Simulation summary

## Co on the Ti sublattice at the (131) twin in C54 TiSi2, solute coverage 1.37 nm⁻², axes a < b < c
DFT (r2SCAN) results
shortest Co-Si distance: 2.35 Å
Bader charge of the Co solute: -0.38 e
expansion normal to the boundary, relative to the clean one: 0.01 Å